DFT results

CaSi2 [R-3m], randomly placed Si atoms on Ca sites, 6.1 per 100 lattice sites, or 18% of the Ca sites | PBEsol (remark: many defects may have changed form on relaxing; not fully relaxed) | root mean square deviation (RMSD) of atomic positions from the lattice sites 0.34 Å | ε_max, largest principal strain against the volume-matched perfect crystal, in any cell, ±2 pp 1.1 %